DFT results

According to HSE06 hybrid DFT, orthorhombic indium monosulfide in Pnnm has a calculated widest gap near the Fermi level of 2.201 eV and a calculated gap between filled and empty levels of 2.201 eV. In experiments on InS (Pnnm), the band gap is 1.9 eV (orthorhombic).
According to r2SCAN+D3(BJ), monoclinic OsHBrCl₅ in Cm has a largest spin moment on one atom of 1.984 μB and an energy of mixing from OsHBr6 and OsHCl6 in the C2/m structure of -4.782 meV/atom.
At the HSE06 hybrid DFT level, neutral interstitial copper in tetragonal Sc₄ZrCu in P4/mmm (24-atom cell) shows a density of states within about 0.4 eV of the Fermi level of 0.815 states/eV per atom.
According to r2SCAN-L, the (100) surface of Zr4IrGa in I422 (13.2 Å film) (remark: doubtful: it includes the strain energy of another functional's geometry) has a surface energy of 1.9 J/m².